lone Sn ad-atom directly on TiC(100), with no layer in between | r2SCAN+rVV10 | shortest distance to an C atom at the most stable adsorption site 2.47 angstrom | had at the global-minimum site (zero at the clean surface's outermost atom) 2.10 angstrom | Bader charge q in the most favorable site 0.40 e | absolute Hirshfeld spin moment of the adatom at its most stable site 0.37 Bohr magnetons